{"formula": "sapphire (aluminium oxide)", "case": "gallium on the aluminum site adjacent to an oxygen vacancy, charge -1, spin 1/2, about C1 symmetry, nucleus: Ga with 3 O at 1.99 to 2.21 Å, part of the defect and with the most spin", "xc": "HSE", "remark": "the isotropic part lacks core polarization", "isotropic ⁶⁹Ga hyperfine coupling a [MHz]": 620, "axial ⁶⁹Ga hyperfine coupling b (A∥ = a + 2b) [MHz]": 114}
{"formula": "wurtzite gallium(III) nitride", "sg": "P6₃mc", "case": "beryllium on the gallium site adjacent to iron on the gallium site, charge 0, spin 3, about C1 symmetry, nucleus: Ga with 4 N at 1.95 Å, 3.17 Å from the atom with the most spin", "xc": "r2SCAN on HSE06 geometries", "remark": "a state with opposed spins is lower; not HSE06's ground state; the isotropic part lacks core polarization; in a test radical the isotropic part was over 25% off the all-electron value", "isotropic ⁶⁹Ga hyperfine coupling a [MHz]": 6.19, "axial ⁶⁹Ga hyperfine coupling b (A∥ = a + 2b) [MHz]": 0.89}
{"formula": "β-Ga2O3", "sg": "C2/m", "case": "Zn on Ga's site next to interstitial Li, charge +2, spin 1, on the Ga site with 4 O at a mean 1.84 Å, about Cs symmetry, nucleus: Ga with 4 O at 1.83 to 1.86 Å, 3.25 Å from the atom with the most spin", "xc": "PBEsol on HSE06 geometries", "remark": "the isotropic part lacks core polarization", "isotropic ⁶⁹Ga hyperfine coupling a [MHz]": -27.2, "axial ⁶⁹Ga hyperfine coupling b (A∥ = a + 2b) [MHz]": 0.66}
{"formula": "zinc-blende GaAs", "sg": "F-43m", "case": "Si on Ga's site next to a vacancy of As, charge +1, spin 1/2, about Cs symmetry, nucleus: Ga with 3 As at 2.49 to 2.59 Å, 3.73 Å from the atom with the most spin, mean of 2 alike", "xc": "r2SCAN on HSE06 geometries", "remark": "this charge is never the stable one; the isotropic part lacks core polarization; in a test radical the isotropic part was over 25% off the all-electron value", "isotropic ⁶⁹Ga hyperfine coupling a [MHz]": 268, "axial ⁶⁹Ga hyperfine coupling b (A∥ = a + 2b) [MHz]": 9.53}
{"formula": "monoclinic indium gallium zinc oxide (InGaZnO₄)", "sg": "P2/m", "case": "tungsten on the gallium site, Ga and Zn ordered in rows, charge +2, spin 1/2, about Cs symmetry, nucleus: Ga with 4 O at 1.87 to 1.92 Å, 3.26 Å from the atom with the most spin", "xc": "DD-PBE0 on HSE06 geometries", "remark": "sensitive to the k-mesh; the isotropic part lacks core polarization", "isotropic ⁶⁹Ga hyperfine coupling a [MHz]": 173, "axial ⁶⁹Ga hyperfine coupling b (A∥ = a + 2b) [MHz]": 4.38}
{"formula": "zincblende gallium(III) phosphide", "sg": "F4̄3m", "case": "oxygen on the phosphorus site adjacent to silicon on the gallium site, charge +1, spin 1/2, about Cs symmetry, nucleus: Ga with 4 P at 2.36 to 2.39 Å, 3.82 Å from the atom with the most spin, mean of 2 alike", "xc": "HSE", "remark": "this charge is never the stable one; the isotropic part lacks core polarization", "isotropic ⁶⁹Ga hyperfine coupling a [MHz]": 53.5, "axial ⁶⁹Ga hyperfine coupling b (A∥ = a + 2b) [MHz]": 2.06}